First-principles data

Formula; Case; Theory; Remark; Log10 of the uptake rate on Ru(0001) over that on methylated SiO2 (150 °C); Log10 of the uptake rate on Ru(0001) over that on methylated SiO2 (250 °C); Log10 of the uptake rate on Ru(0001) over that on methylated SiO2 (350 °C)
bare Ru(0001) versus amorphous SiO2 with 4.1 Si-CH3 per nm²; "initial uptake of tricarbonyl(trimethylenemethane)ruthenium after the inhibitor aniline (100 Pa; a full layer wherever it stays), precursor at 10 Pa"; transition-state theory on optB88-vdW//r2SCAN+rVV10 (no better than guessing on published processes); "r2SCAN+rVV10 missed its lab check on sticking probabilities; first steps on ideal surfaces, not a film's selectivity; one patch of a glass that a learned potential made; the slab may have a lower form; this approach missed its lab check on selectivity; uptake on Ru(0001) may be too high; uptake on methylated SiO2 is rough"; 15.5; 12.9; 11.2